DFT results

SrNd3Te4 [Pm-3m] was studied in r2SCAN meta-GGA, where its bulk elastic modulus equals 55 GPa.